At the ωB97M-V//r²SCAN+rVV10 level, N,N-dimethylaniline adsorbed on a-SiO2 with an OH site density of 4.1 sites/nm² (1.45 nm² cell) (remark: not checked against measurements; one patch of a glass that a learned potential made; the slab has a lower form) shows a molecular adsorption energy (negative if bound) of -1.12 eV.
At the optB88-vdW//r²SCAN+rVV10 level, (cyclopentadienyl)tris(dimethylamido)hafnium adsorbed on a full inhibitor layer of butanethiol (bound by BuSH → C4H9* + S* + ½ H2; 2.7 per nm²) on clean tungsten (110) surface (1.48 nm² cell) (remark: not checked against measurements) shows a molecular adsorption energy (negative if bound) of -1.14 eV.
At the optB88-vdW//r²SCAN+rVV10 level, tricarbonyl(trimethylenemethane)ruthenium adsorbed on a full inhibitor layer of CF3COOH (bound by CF3COOH → C2O2F3* + ½ H2; 6.1 per nm²), less one molecule per cell, on clean copper (111) surface (1.48 nm² cell) (remark: not checked against measurements) shows a molecular adsorption energy (negative if bound) of -0.85 eV.
At the rev-vdW-DF2//r²SCAN+rVV10 level, MoO2Cl2 adsorbed on a full inhibitor layer of tris(dimethylamino)(methyl)silane (bound by SiMe(NMe2)3 + H* → SiC5H15N2* + C2H7N; 1.8 per nm²) on amorphous Al2O3 with 7.2 OH per nm² (1.11 nm² cell) (remark: not checked against measurements; one patch of a glass that a learned potential made; the slab has a lower form) shows a molecular adsorption energy (negative if bound) of -1.04 eV.
According to rev-vdW-DF2//r²SCAN+rVV10, butanethiol adsorbed on amorphous Si3N4 surface with 4.3 F atoms and 4.3 NH groups per nm² (1.16 nm² cell) (remark: not checked against measurements; one patch of a glass that a learned potential made; the slab has a lower form) has a molecular adsorption energy (negative if bound) of -0.65 eV.
According to optB88-vdW//r²SCAN+rVV10, (dimethylamino)dimethyl(octyl)silane adsorbed on clean ruthenium (0001) surface (1.57 nm² cell) (remark: not checked against measurements; crowded by its periodic images) has a molecular adsorption energy (negative if bound) of -2.05 eV.
At the ωB97M-V//r²SCAN+rVV10 level, PH3 adsorbed on amorphous HfO2 with 6.7 OH per nm² (1.19 nm² cell) (remark: not checked against measurements; one patch of a glass that a learned potential made) shows a molecular adsorption energy (negative if bound) of -0.61 eV.
According to rev-vdW-DF2//r²SCAN+rVV10, tricarbonyl(cycloheptatriene)molybdenum adsorbed on Cu2O(100) with 5.6 bridging OH per 100 Å² (model for the native oxide on copper) (1.43 nm² cell) (remark: not checked against measurements) has a molecular adsorption energy (negative if bound) of -0.77 eV.